Calculated properties

crystal & symmetry & system & theory & remark & offset ΔQ of the potential energy curve minima for charge states +2 and +1 [amu^½ Å] & largest single-atom relaxation between charge states +2 and +1 [Å] \\
\hline
monoclinic HfO2 & P21/c & interstitial Ti, net spin 0 μB at charge +2 and 1 μB at charge +1 & HISS & the spin is unsure; a lower electronic state was found & 1.84 & 0.13 \\